{"formula": "Al at the (11-22)[1-100] symmetric tilt grain boundary in hcp Ru", "case": "1.06 solute atoms per nm²", "xc": "RPBE", "remark": "the same calculation in r2SCAN missed its lab check", "min. E_seg, E(most stable segregation site) − E(most stable site in bulk Ru) [eV]": -0.29}